compound & system & functional & Te off-centering distance d_off [angstrom] \\
\hline
cubic diamond (carbon) & Te on a lattice site (TeC), defect charge +1, spin magnetic moment 1 μB & r²SCAN & 0.15 \\